DFT results

SOGGA11 predicts that IrCu4Ag4 [I4/mmm] (remark: doubtful: it includes the strain energy of another functional's geometry) has a formation energy of 0.23 eV/atom. r2SCAN gives CoPd2 [I4/mmm] a volume of 13.8 Å³/atom. HSEsol predicts that Sc2OsAu [No. 123] has an elastic Debye temperature of 294.9 K. PBEsol gives TaPt2Al2Ge [I4/mmm] a density of states within about 0.4 eV of the Fermi level of 0.417 states/eV per atom. mBEEF gives CdAl4Sb4Se [No. 160] a mean electron effective mass of 0.15 m_e. r2SCAN gives YMn2B6 [No. 71] a volume of 9.1 Å³/atom. PBEsol predicts that CsClF6 [No. 166] has a lowest optical phonon at the zone centre (negative if imaginary) of 34.35 cm⁻¹, an onset of strong absorption (10 per μm) of 3.336 eV, a reflectance at 589 nm of 10.58 %, a refractive index at 589 nm of 1.964 and an extinction coefficient at 589 nm of 0.000. SevenNet-0 (machine-learned potential) predicts that In2Se (diindium selenide) [No. 164] has a formation energy of -0.31 eV/atom. r2SCAN predicts that Ga3AlNSb3 [No. 160] (cell parameters taken from Ga3AlNAs3) has a density of states within about 0.2 eV of the Fermi level of 0.119 states/eV per atom. HSE06 gives antiperovskite Sr3GeO [No. 62] (under biaxial strain of +1.5% in the (001) plane) a theoretical smallest direct gap of 0.881 eV. WC+SOC gives HfIr [No. 123] a density of states within about 0.2 eV of the Fermi level of 0.774 states/eV per atom and a mean Fermi velocity of 4.978 10⁵ m/s. PBEsol gives ScHf2Fe9 [No. 166] (-3% axial strain in the [0001] direction) a lattice constant a of 4.837 Å, a lattice constant c of 22.65 Å, a density of 9.820 g/cm³, a mean distance to the nearest neighbour of 2.452 Å, a shortest distance from Hf to its first shell of neighbours of 2.749 Å and a longest distance from Hf to its first shell of neighbours of 3.201 Å.